PBEsol ΔSCF on HSE06 geometries gives a Si atom (bonded to 3 C at 1.84 to 1.85 Å and 1 F at 1.84 Å; bonded to the added F; 0.9 Å into the 4H-SiC from the interface at the Si face (0001) of 4H-SiC) at an O vacancy with added F (charge +1; 0.9 Å into the amorphous SiO2 from the interface at the Si face (0001) of 4H-SiC) in a stack of SiO2/4H-SiC structure with polar interfaces (remark: atoms' shifts narrowly missed their lab check; one small model of the interface; the frozen core made Si's shifts 12% too large in test molecules) a Si 2p core-level shift relative to the mean binding energy inside defect-free 4H-SiC of 1.75 eV, an initial-state part of ΔEB(Si 2p) w.r.t. the mean EB of interior sites in 4H-SiC with the defect absent of 1.60 eV and a final-state term of ΔBE(Si 2p) vs. avg. BE inside defect-free 4H-SiC of 0.15 eV.
r2SCAN ΔSCF on HSE06 geometries predicts that a Si atom (bonded to 2 O at 1.63 to 1.66 Å, 1 N at 1.72 Å and 1 Si at 2.30 Å; 1.4 Å from the defect's centre; 0.5 Å into the amorphous SiO2 from the interface) at an O vacancy (charge 0; 0.2 Å into the amorphous SiO2 from the interface) in a stack of Si3N4 capped with SiO2 (remark: atoms' shifts narrowly missed their lab check; one small model of the interface; the frozen core made Si's shifts 12% too large in test molecules; includes this model's interface dipole) has an EB − ⟨EB⟩ for Si 2p (average taken inside the amorphous Si3N4 without the defect) of 0.27 eV.
PBEsol ΔSCF on r2SCAN geometries gives Si on Sb's site next to a vacancy of Sb in zinc-blende GaSb (space group F-43m) (charge +2, atom: Si with 4 Ga at 2.39 to 2.46 Å, part of the defect) (remark: such values missed their lab check; one k-point can split like atoms by about 0.3 eV; the frozen core may make Si's shifts 10 to 20% too large) a Si 2p XPS chemical shift vs. Si on the Sb site (q = -1) of 0.60 eV.
r2SCAN ΔSCF on HSE06 geometries predicts that a Si atom (bonded to 2 O at 1.61 to 1.62 Å, 1 N at 1.70 Å and 1 Si at 2.33 Å; bonded to the added N; 1.3 Å into the amorphous SiO2 from the interface) at a Si dangling bond (backed by two O and one Si) with added NH2 (charge 0; 1.7 Å into the amorphous SiO2 from the interface) in a stack of SiO2 on Si(110) (remark: atoms' shifts narrowly missed their lab check; one small model of the interface; the frozen core made Si's shifts 12% too large in test molecules; includes this model's interface dipole) has a ΔEB(Si 2p) referenced to the mean EB inside the Si without the defect of 2.11 eV.
PBEsol ΔSCF on HSE06 geometries predicts that a Si atom (bonded to 1 H at 1.50 Å and 4 O at 1.68 to 1.76 Å; bonded to the added H; 3.3 Å into the amorphous SiO2 from the interface) at interstitial H (charge -1; 4.5 Å into the amorphous SiO2 from the interface) in a stack of SiO2 on the (001) surface of Si0.75Ge0.25 constrained in plane to the silicon lattice (remark: atoms' shifts narrowly missed their lab check; one small model of the interface; the alloy is an ordered stand-in; the frozen core made Si's shifts 12% too large in test molecules; includes this model's interface dipole) has a Si 2p CLS vs. the mean BE in the defect-free Si0.75Ge0.25 interior of 1.57 eV, an initial-state contribution to the Si 2p core-level shift relative to the mean line position inside defect-free Si0.75Ge0.25 of -0.36 eV and a final-state contribution to the Si 2p binding-energy shift relative to the mean line inside defect-free Si0.75Ge0.25 of 1.93 eV.
r2SCAN ΔSCF on HSE06 geometries predicts that a Si atom (bonded to 4 O at 1.58 to 1.68 Å; 0.7 Å into the amorphous SiO2 from the interface) in a stack of a-SiO2/r-SnO2(101) (remark: atoms' shifts narrowly missed their lab check; one small model of the interface; the frozen core made Si's shifts 12% too large in test molecules) has a silicon 2p binding energy minus its average over the interior of the amorphous SiO2 layer of -0.47 eV.